* MoN2 in P-6m2, -1% biaxial strain in the (0001) plane: DFT-PBEsol mean atomic volume 9.2 Å^3/atom
* MgBi4O8 in P-1, +2% biaxial strain in the (001) plane: DFT (LDA) elastic strain energy 6.351 meV per atom, mean in-plane stress σ$_∥$ (positive = tensile) 3.567 GPa
* delafossite copper indium oxide in R$\bar{3}$m, uniaxially strained by +1% along [0001]: hybrid DFT (HSE06) computed minimum direct band gap 2.559 eV
* VPd2Cu in P4/mmm: DFT (LDA) lowest zone-center optical phonon frequency (negative if imaginary) 112.9 1/cm
* barium zincate (BaZnO$_2$) in Cmcm, (010) in-plane biaxial strain of +1%: DFT-PBEsol (remark: without LO-TO splitting) highest optical phonon frequency at Γ 624 1/cm
* HgZn3Se4 in R3m: DFT (r2SCAN) mass density 6.087 g cm⁻³, mean nearest-neighbour distance 2.474 angstrom, lattice parameter along the a axis 4.081 angstrom, lattice parameter c 40.43 angstrom, average of the 4 shortest interatomic distances from the Se site 2.512 angstrom
* HfNa$_2$S$_3$SeZn in Cm: DFT-PBEsol Hill shear modulus 5.36 GPa, VRH-averaged elastic modulus E 15.21 GPa, Hill-averaged Poisson ratio 0.419, polycrystalline longitudinal sound velocity 3.185 km s⁻¹, isotropic aggregate V$_S$ 1.190 km s⁻¹
* CuNi$_3$PdSc in R3m: hybrid DFT (HSE06) mean density of states in a window of roughly ±0.4 eV centred on E$_F$ 0.560 states/eV per atom, max. Γ phonon freq. (computed cell) 355.3 1/cm, mixing enthalpy with respect to F$\bar{4}$3m ScPdNi$_4$ and F$\bar{4}$3m ScPdCu$_4$ -6.401 meV per atom
* CuRhRuTa in F$\bar{4}$3m: PET-OMat-S (machine-learned potential) lowest zone-center optical phonon frequency (negative if imaginary) 136.4 1/cm
* AlAuZr in P6$_3$/mmc, uniaxially strained by -1.5% along [11$\bar{2}$0]: HSEsol mean atomic volume 17.9 Å^3/atom
* AuPt$_2$ in Immm: DFT (LDA) mean density of states in a window of roughly ±0.2 eV centred on E$_F$ 1.392 states/eV per atom, average v$_F$ 3.336 10⁵ m/s
* CaPbHf2O6 in Imm2, +3% biaxial strain in the (100) plane: MS2 computed minimum direct band gap 3.381 eV
* CsNaH2 in R3m: MACE-MPA-0 (machine-learned potential) lowest zone-center optical phonon frequency (negative if imaginary) 50.16 1/cm
* HgIn2Se4 in I-4: PET-OMAD-S (machine-learned potential) Hill shear modulus 16.51 GPa, VRH-averaged elastic modulus E 41.50 GPa, C11 39.42 GPa, C12 20.45 GPa, C13 22.78 GPa, C33 46.41 GPa
* BaIr$_2$Ru in R3m: DFT (r2SCAN) lowest zone-center optical phonon frequency (negative if imaginary) 44.85 1/cm
* CdSn3Se4 in Pm-3m: PET-OMAD-S (machine-learned potential) mean atomic volume 25.3 Å^3/atom